Computed values

Formula, Symmetry, System, Theory, Frequency of the lowest Γ-point optical mode (negative values denote imaginary frequencies) [1/cm]
Sr2LiAsO, "P4/mmm, No. 123", -, PBEsol+D3(BJ), 76.49
Ba4PBiO, "I4mm, No. 107", +1.5% shear strain between [100] and [001], r2SCAN, 31.68